| crystal | system | functional | remark | shortest cell edge in the pseudocubic setting [Å] | bpc (apc ≤ bpc ≤ cpc) [Å] | largest of the three pseudocubic cell lengths [Å] |
|---|---|---|---|---|---|---|
| nitrogen-doped HfO₂, monoclinic P21/c polymorph, 3.12% anion-site substitution, 1.56% of O sites vacant as compensation | clamped to the polar phase's (111) plane at 0% biaxial strain, in its own lowest orientation, Hf32O61N2 cell | GGA-PBEsol | not checked against measurements; the monoclinic phase is strongly distorted | 5.057 | 5.160 | 5.377 |